Computed values

- hydroxylated anatase TiO2(001), with 4.7 terminal OH per nm², C atom (in C4H13N2OTi; bonded to 3 H and N; one of 4 alike) of the adsorbed product of the step O-Ti(NMe2)3* + OH → O-Ti(NMe2)2(OH)* + NMe2 (earlier: Ti(NMe2)4 binds at O-H and loses NMe2 as HNMe2), coverage 0.78 per nm²: HSE06 ΔSCF on r2SCAN+rVV10 geometries (remark: not checked against measurements; the real surface's full reconstruction is left out; the product may have lower forms) C 1s binding energy shift with respect to C bonded to 3 H and N in gaseous tetrakis(dimethylamido)titanium, average of 8 such atoms -0.32 eV
- AlN(10$\bar{1}$0) passivated with one NH$_{2}$ group on every outermost Al and one H atom on every outermost N, band of the Al-N stretch of NH2 bonded to Al (the higher in wavenumber of 2 such; one mode per cell) at the reacting site before the step N-H* + HfCl4 → N-HfCl3* + HCl, computational cell 0.9 nm² in area: HSE06-D3(BJ) (remark: not checked against measurements; this method's intensities are noisy here, and weak ones by twofold or more; less sure, as it couples to atoms that were held) per-cell infrared absorption intensity for light polarized normal to the surface 120 km/mol